Simulation summary

Pd2NiF8 [C2/m, no. 12], (100)-oriented surface, 4.5 Å slab; SOGGA (remark: not the ground state); electronic density of states near the Fermi level (within about 0.2 eV): 0.909 states/eV per atom; electron spin polarization in an energy window around E_F: -37.29 %; largest single-site spin moment (m_max): 0.914 μ_B
Mo4Cr3 [I4/mmm, no. 139], (100)-oriented surface, 6.0 Å slab; r2SCAN meta-GGA; electronic density of states near the Fermi level (within about 0.2 eV): 1.167 states/eV per atom
CrWCN [P3m1, no. 156], (11-20)-oriented surface, 7.0 Å slab; HSE06 hybrid DFT; electronic density of states near the Fermi level (within about 0.2 eV): 0.197 states/eV per atom
Y3Co2 [P-3m1, no. 164], (10-10)-oriented surface, 11.9 Å slab; HSE06 hybrid DFT; electronic density of states near the Fermi level (within about 0.2 eV): 0.525 states/eV per atom
Pd2Au [C2/c, no. 15], (001)-oriented surface, 4.6 Å slab; OFR2; electronic density of states near the Fermi level (within about 0.2 eV): 1.775 states/eV per atom
Ga3NPSb [Imm2, no. 44], (100)-oriented surface, 3.7 Å slab; r2SCAN meta-GGA; electronic density of states near the Fermi level (within about 0.2 eV): 0.171 states/eV per atom
V4SiSe8 [F-43m, no. 216], (001)-oriented surface, 14.9 Å slab; DFT (PBEsol); electronic density of states near the Fermi level (within about 0.2 eV): 0.425 states/eV per atom; electron spin polarization in an energy window around E_F: -20.73 %; largest single-site spin moment (m_max): 0.987 μ_B
LaPtPdIn [P63mc], (10-10) surface, 12.0 Å film; HSE06 hybrid DFT; electronic density of states near the Fermi level (within about 0.2 eV): 0.505 states/eV per atom
CoPt3 [I4/mmm, no. 139], (100)-oriented surface, 7.6 Å slab; DFT (PBEsol); electronic density of states near the Fermi level (within about 0.2 eV): 1.524 states/eV per atom; electron spin polarization in an energy window around E_F: -40.60 %; largest single-site spin moment (m_max): 2.055 μ_B
NiAs-type AlP [P6_3/mmc, no. 194], (10-10)-oriented surface, 18.6 Å slab; r2SCAN meta-GGA; electronic density of states near the Fermi level (within about 0.2 eV): 0.149 states/eV per atom
ScMo5 [Cmmm, no. 65], (010)-oriented surface, 9.6 Å slab; HISS; electronic density of states near the Fermi level (within about 0.2 eV): 0.929 states/eV per atom
AlB2-type HfB2 [P6/mmm], (10-11) surface, 14.9 Å film; r2SCAN meta-GGA; electronic density of states near the Fermi level (within about 0.2 eV): 0.170 states/eV per atom
Fe8Si [I4/mmm, no. 139], (101)-oriented surface, 6.2 Å slab; DFT (PBEsol); electronic density of states near the Fermi level (within about 0.2 eV): 1.012 states/eV per atom; electron spin polarization in an energy window around E_F: -36.69 %; largest single-site spin moment (m_max): 2.687 μ_B
UTcC2 [Pnma, no. 62], (001)-oriented surface, 11.0 Å slab; rVV10+SOC; electronic density of states near the Fermi level (within about 0.2 eV): 1.462 states/eV per atom
Sr2YCu3O6 [P4/mmm, no. 123], (101)-oriented surface, 3.6 Å slab; DFT (PBEsol); electronic density of states near the Fermi level (within about 0.2 eV): 1.278 states/eV per atom
La4AgAl [P4/mmm]; r2SCAN+rVV10; electronic density of states near the Fermi level (within about 0.2 eV): 1.036 states/eV per atom
Nb6Mo5Rh [Immm, no. 71], (001)-oriented surface, 20.3 Å slab; HSE06 hybrid DFT; electronic density of states near the Fermi level (within about 0.2 eV): 0.562 states/eV per atom
Mo3Ru2Ni [P-6m2, no. 187], (11-20)-oriented surface, 6.8 Å slab; r2SCAN meta-GGA; electronic density of states near the Fermi level (within about 0.2 eV): 0.985 states/eV per atom
LaYIrGa [Amm2, no. 38]; HSE06 hybrid DFT; electronic density of states near the Fermi level (within about 0.2 eV): 0.630 states/eV per atom; average electron speed at the Fermi level: 4.125 10⁵ m/s
HfZr4N [P-1, no. 2], (110)-oriented surface, 3.7 Å slab; DFT (PBEsol); electronic density of states near the Fermi level (within about 0.2 eV): 1.351 states/eV per atom
FePd3Cu [Cmcm], (100) surface, 3.9 Å film; DFT (PBEsol); electronic density of states near the Fermi level (within about 0.2 eV): 0.788 states/eV per atom; largest single-site spin moment (m_max): 3.320 μ_B
CdSnSeTe [R3m, no. 160], nanosheet, 4-layer-thick film; rev-vdW-DF2; electronic density of states near the Fermi level (within about 0.2 eV): 0.136 states/eV per atom
ScZrRuIr [F-43m, no. 216], (110)-oriented surface, 4.5 Å slab; r2SCAN meta-GGA; electronic density of states near the Fermi level (within about 0.2 eV): 0.439 states/eV per atom
Ag2Cu5 [R-3m, no. 166], (11-20)-oriented surface, 4.0 Å slab; DFT (PBEsol) (remark: doubtful); electronic density of states near the Fermi level (within about 0.2 eV): 0.272 states/eV per atom